Calculated properties

According to r2SCAN ΔSCF on r2SCAN+rVV10 geometries, a surface Hf atom (bonded to 6 O, and to Co of the adsorbate; 1.1 Å below the adsorbate-free surface's top heavy atom) beside intact adsorbed CoCp(CO)2 on bare monoclinic-phase HfO2 (001) substrate (surface coverage 0.95 nm⁻²) (remark: its lab check passed, but had no case like this; the surface is metastable, as it has a lower form; a bond of the surface opens; less sure for a transition metal in a compound) has an initial-state component of the Hf 4f7/2 binding energy shift with respect to the substrate line of -0.12 eV.